crystal & system & theory & remark & result \\
\hline
EtSH adsorbed on α-cristobalite SiO2(101) with 4.9 single silanols per nm² & molecular adsorption, coverage 0.61 nm⁻² & RPA+rSE@PBEsol//r2SCAN+rVV10 & the same calculation in CCSD(T)-corrected RPA+rSE missed its lab check & ΔE$_{ads}$ (negative means binding) -0.58 eV \\
5-fold site on the ScF$_3$(100) surface & reaction Sc(OCH3)* + F* + Si(CH3)3(OCH3)(g) → Sc(OCH3)2* + SiF(CH3)3(g) at a top Sc atom (originally bonded to 5 F), surface area of 1.62 nm² per cell & ωB97M-V//r2SCAN+rVV10 & not checked against measurements & ΔE of ligand uptake 0.05 eV \\
Langmuir–Hinshelwood reaction of Ru(acac)2 with atomic oxygen to give Ru(CH$_3$C(O)CHC(CH$_2$)O)(acac)* and OH* on the Ru(0001) facet & acac: acetylacetonate & RPBE//rev-vdW-DF2 & - & activation barrier with respect to the separately adsorbed reactants 1.03 eV \\
Pca2₁ Hf$_{0.5}$Zr$_{0.5}$O$_2$ with 18.8% Yb on cation sites, compensated by vacancies on 4.69% of O sites & zero stress, one Hf$_{13}$Zr$_{13}$Yb$_6$O$_{61}$ special quasirandom structure (SQS) & PBEsol & the polar phase is strongly distorted & one third of the trace of the static dielectric tensor at fixed strain 25.7; static relative permittivity ε$_r$ along the long axis a at constant strain 22.2; low-frequency dielectric constant along [010], clamped cell 25.8; κ along the polar axis c (static, fixed strain) 29.0 \\